Computed values

Formula	Symmetry	Case	Method	Remark	Result
lanthanum-doped wurtzite AlN (16.7% of cation sites)	-	(0001) growth plane, -2% biaxial strain, disorder represented by a single quasi-random Al40La8N48 supercell	r2SCAN meta-GGA	not checked against measurements	static dielectric constant in the c-plane, strain-clamped 10.96; ε_∥(0) for E ∥ c at fixed strain 13.07
AlEt3 adsorbed on amorphous SiO2 with 4.1 OH per nm²	-	coverage 0.69 per nm², reacted: split into AlC4H10 (on O) and C2H5 (on Si), 1 Al-C bond opened	rev-vdW-DF2//r²SCAN+rVV10	the same calculation in r2SCAN+rVV10 missed its lab check; one small patch, and a learned potential made the glass; counts from the monomer, though the vapour can be largely dimers; the surface is metastable, as it has a lower form; other products may be lower	adsorption energy of the reacted state relative to the gas-phase molecule (negative if exothermic) -1.67 eV
Be2Cu	Fd-3m, cubic	r²SCAN geometry	GGA-PBEsol	-	ρλ at constant λ 13.3 ×10⁻¹⁶ Ω m²
gaseous BMe2(StBu)	-	name: (tert-butanethiolato)dimethylborane	ωB97M-V without VV10//ωB97X-D3(BJ)	-	total dipole moment 1.51 D
amorphous In-Ga oxide (In:Ga = 1:5)	-	Ga atom (bonded to 5 O; 3.03 Å from the defect) at interstitial H (charge -1; as H on metal; nearest metals Ga at 1.6 Å, In at 2.5 Å, Ga at 3.0 Å, Ga at 3.2 Å and Ga at 3.5 Å)	LAK on r²SCAN geometries	such values missed their lab check; a learned potential made the glass; usually not the lowest form at this charge	⁷¹Ga NMR quadrupolar coupling parameter C_Q 22.3 MHz
gaseous dichlorodioxochromium (CrO2Cl2)	-	O atom (bonded to Cr; one of 2 alike), molecule in isolation	RPBE ΔSCF on r²SCAN+rVV10 geometries	-	oxygen 1s ionisation energy referred to the vacuum level and calibrated against one measured line 538.58 eV; XPS chemical shift of O 1s vs. O bonded to 2 H in H2O(g) -1.32 eV
transition state of the gas-phase abstraction Rh(Me-amd)(CO)2 + OH → Rh(CH3NC(CH2)NCH3)(CO)2 + H2O	-	doublet path; Me-amd: N,N'-dimethylacetamidinate	ωB97X-D3(BJ)	-	imaginary-mode wavenumber (magnitude) 1346 cm⁻¹; length of the extra rhodium-oxygen bond connecting the two reaction partners 2.27 Å; Mayer bond index of the additional Rh–O bond joining the two reactants 0.47; Hirshfeld charge of the first reactant fragment 0.19 e; spin density summed over the first reactant's atoms 0.84
bare Co(0001) slab	-	surface Co atom (bonded to 9 Co, and to Hf of the adsorbate; 0.1 Å below the adsorbate-free surface's top heavy atom) beside the adsorbed product of the step HfCl4 → HfCl3* + Cl*, surface concentration Γ = 1.19 nm⁻²	r²SCAN on r²SCAN+rVV10 geometries	the product may have lower forms	ground-state Bader charge of Co -0.51 e; atoms-in-molecules (AIM) charge on Co with the core vacancy present and its charge counted -0.51 e; Co local magnetic moment (spin part, ground state) 1.37 μB; Co local magnetic moment (spin part, with core hole) 0.26 μB
4H-SiC	P63mc	As on Si's site next to a vacancy of C, 4H polytype, charge 0, spin 1/2, on the hexagonal site of Si and the quasi-cubic site of C, about Cs symmetry	PBEsol on HSE06 geometries	-	total arsenic spin population 0.04 electrons; total carbon spin population 0.32 electrons; total silicon spin population 0.65 electrons
Al,Ti-codoped polar orthorhombic (Pca2_1) ZrO2 with Al on 12.5% and Ti on 6.25% of the cation sites and compensating vacancies on 3.12% of the O sites	-	zero external stress, random alloy modelled by one Zr26Al4Ti2O62 SQS	HSE06 hybrid DFT	not checked against measurements; the polar phase is strongly distorted; uncertain, as one strain is very soft	isotropic aggregate bulk modulus, (K_V + K_R)/2 79 GPa; shear modulus (Voigt–Reuss–Hill average) 38 GPa
indium gallium zinc oxide	R3m, rhombohedral	zinc-site platinum (Pt_Zn), modeled as ordered, net defect charge +2 e, 2S = 2, defects at 1 × 10²⁶ m⁻³, scattering by free carriers omitted	HSE06 (partly with r²SCAN force constants) + T-matrix and Boltzmann transport	the same calculation in r2SCAN missed its lab check on dopants that give free carriers; leaves out scattering by the defect's spin or reorientation; the real, disordered material conducts heat much less well	mean inverse phonon lifetime at 0.5 THz from the defect mass difference alone 0.020 ns⁻¹; mean inverse phonon lifetime at 1 THz from the defect mass difference alone 0.42 ns⁻¹; mean inverse phonon lifetime at 1.5 THz from the defect mass difference alone 3.7 ns⁻¹; mean inverse phonon lifetime at 2 THz from the defect mass difference alone 43 ns⁻¹; mean inverse phonon lifetime at 3 THz from the defect mass difference alone 39 ns⁻¹; mean inverse phonon lifetime at 4 THz from the defect mass difference alone 47 ns⁻¹
amorphous In2O3	-	In atom (bonded to 5 O at 2.03 to 2.40 Å), defect-free, quenched sample 4	HSE06 on r²SCAN geometries	such values missed their lab check, which had only other elements; a learned potential made the glass; the sign means little, as η is near 1	¹¹⁵In C_Q -328 MHz
amorphous Ga-Zn mixed oxide with a molar Ga-to-Zn ratio of 1:2	-	O atom (bonded to 1 Ga and 2 Zn; to 1 Ga and 3 Zn without the defect; 2.98 Å from the defect) at interstitial H (charge -1; as a hydroxyl; nearest metals Ga at 2.3 Å, Zn at 2.4 Å, Ga at 2.7 Å, Ga at 2.8 Å and Zn at 2.9 Å)	r2SCAN meta-GGA	not checked against measurements; a learned potential made the glass; metals trap two of the electrons, and in HSE06 such forms are almost never as stable as charge +1; without the cell's charged background, about 0.2 eV higher per unit of positive charge; with the core hole its sign may differ	initial-state contribution to the O 1s binding energy shift from the average over O atoms in the defect-free film -0.62 eV; O 1s binding energy shift without final-state effects, relative to the same atom in the absence of the defect -1.66 eV
CuAu-I ordered GaInAs2	-	gallium-site platinum (Pt_Ga), N↑ − N↓ equivalent to 0 μB at q = +1 and 1 μB at q = 0	DD-r²SCAN	the spin is unsure; such values missed their lab check	E_em for electron capture at q = +1 (vertical, if radiative) 0.39 eV; vertical photoionization energy for electron emission from charge state 0 0.53 eV; E_em for hole capture at q = 0 (vertical, if radiative) 0.13 eV; vertical photoionization energy for hole emission from charge state +1 0.27 eV
clean TiN(100) surface	-	Cl atom (bonded to Ti of the surface) of reacted SiCl4 (split into Cl3Si (on Ti) and Cl (on Ti)), surface concentration Γ = 0.86 nm⁻²	PBEsol ΔSCF on r²SCAN+rVV10 geometries	not checked against measurements; other products may be lower	Cl 2p3/2 XPS chemical shift referenced to Cl bonded to Si in the free SiCl4 molecule after addition of the adsorbate-free surface's work function -5.86 eV
hydroxylated monoclinic HfO2(-111) with 2.3 terminal and 2.3 bridging OH/nm²	-	reaction O-H* + Hf(NEtMe)4 → O-Hf(NEtMe)3* + HNEtMe (first ligand exchange), surface cell area 1.31 nm²	RPBE//r²SCAN+rVV10	not checked against measurements	adsorption energy prior to reaction, negative for binding 1.52 eV; overall reaction energy, from separated reactants to separated products -0.54 eV; overall reaction energy at the best site found, separated reactants to separated products -0.60 eV; E(adsorbed products) − E(separated reactants), before desorption 0.87 eV